First-principles data

formula, space group, theory, remark, formation enthalpy [eV/atom]
AlLi₂, Cmmm, PET-OMAD-S (machine-learned potential), -, -0.11
C₄Mn₂MoSi, P3m1, PET-OMat-S (machine-learned potential), -, 0.29
Ge₃Sn₂, R3m, r2SCAN, -, 0.05
Cd2HgZn2Se5, R3m, PBEsol, -, -0.51
Co₉TaTi₂, P3̄m1, HSE06, -, 0.21
AlAs₂In₃Sb₂, Pmm2, MACE-MPA-0 (machine-learned potential), -, -0.19
Ag2Pt3Zn, P4/mmm, HSE06, -, -0.26
PbSSeSn, C2/m, rVV10, doubtful: it includes the strain energy of another functional's geometry, -0.59
ZrPdIn, P63/mmc, r²SCAN+SOC, -, -0.65
CdCo₆In₂Sc₃, C2/m, r²SCAN+rVV10, -, -0.05
CdMnV, I4mm, LAK, doubtful: it includes the strain energy of another functional's geometry, 0.51
IrTa₂, I4/mmm, r²SCAN+D3(BJ)+SOC, -, -0.38
Ge₂HfO₈Zr, Cm, HSE06, -, -2.58
KCP, Cc, TM, -, 0.52
MoZn₈, I4/mmm, PET-OMat-S (machine-learned potential), -, 0.06
CuGe₂Sr, R3̄m, BEEF-vdW, -, -0.31